Calculated properties

reaction AlH2(acac)* → AlH(acac)* + H* on Al-terminated RuAl(100), acac: acetylacetonate by harmonic transition-state theory on optB88-vdW//rev-vdW-DF2 (remark: the same calculation in rev-vdW-DF2 missed its lab check on barriers) -> log10 of the forward rate constant in s⁻¹ (200 °C) 7.8, log10 of the forward rate constant in s⁻¹ (300 °C) 8.8, log10 of the forward rate constant in s⁻¹ (400 °C) 9.5, log10 of the backward rate constant in s⁻¹ (300 °C, per site at unit coverages) 9.9, log10 of the reaction probability per collision from the gas (300 °C) 0.0